interstitial O at the Σ7 (321)[-111] symmetric tilt grain boundary in CsCl-type RuAl, boundary loaded with 1.0 solute atoms per nm² by RPBE (remark: not checked against measurements) -> segregation energy from the same sort of site in bulk RuAl (negative if bound) (most stable site) -1.04 eV